amorphous In-Ga-Zn oxide (In:Ga:Zn = 1:2:1), Ga atom (with a share of the trapped electrons; neighbours O at 1.83, 1.92 and 2.01 Å; nearest metal Ga at 2.55 Å; 2.94 Å from the defect) at interstitial H (charge -1; as a hydroxyl; nearest metals Ga at 2.5 Å, Ga at 2.6 Å, Ga at 2.9 Å, Ga at 3.0 Å and Zn at 3.2 Å); r2SCAN ΔSCF (remark: not checked against measurements; a learned potential made the glass; metals trap two of the electrons, and in HSE06 such forms are almost never as stable as charge +1; without the cell's charged background, about 0.2 eV higher per unit of positive charge); core-electron binding energy shift ΔCEBE of Ga 2p from the Ga mean in the defect-free film: -0.46 eV
amorphous In-Ga-Zn oxide (In:Ga:Zn = 2:1:2), Ga atom (neighbours O at 1.89, 1.95, 1.96 and 2.00 Å; H at 1.69 Å; nearest metal In at 2.96 Å; 1.69 Å from the defect) at an O vacancy holding two H (charge 0; as two H on metals; the missing O was bonded to 2 In, 1 Ga and 1 Zn; nearest metals Zn at 1.9 Å, In at 2.2 Å, Ga at 2.3 Å, In at 2.6 Å and Zn at 3.1 Å); LAK ΔSCF on r2SCAN geometries (remark: not checked against measurements; a learned potential made the glass; includes a lasting rearrangement of the glass); core-electron binding energy shift ΔCEBE of Ga 2p from the Ga mean in the defect-free film: 0.17 eV
CuAu-I ordered In$_{0.5}$Ga$_{0.5}$As (P-4m2), C-H pair (C$_{As}$–H$_{i}$), In and Ga in alternate (001) planes (the real alloy is mostly random), charge 0, atom: Ga with 1 C at 2.00 Å and 3 As at 2.48 to 2.54 Å, 2.0 Å from the defect; HSE06 ΔSCF on r2SCAN geometries (remark: such values missed their lab check, which had only other elements; one k-point can split like atoms by about 0.3 eV); E$_B$(Ga 2p) − E$_B$(Ga 2p, perfect crystal): -0.28 eV
amorphous InGaZnO4 (cooled at 270 K/ps), Ga atom (with a share of the trapped electrons; neighbours O at 1.84, 1.96 and 1.99 Å; nearest metal Ga at 2.46 Å; 3.64 Å from the defect) at interstitial H (charge -1; as a hydroxyl; nearest metals Zn at 2.6 Å, In at 2.6 Å, In at 2.7 Å, Ga at 3.0 Å and In at 3.4 Å); LAK ΔSCF on r2SCAN geometries (remark: not checked against measurements; a learned potential made the glass; metals trap two of the electrons, and in HSE06 such forms are almost never as stable as charge +1; without the cell's charged background, about 0.2 eV higher per unit of positive charge); core-electron binding energy shift ΔCEBE of Ga 2p from the Ga mean in the defect-free film: 0.04 eV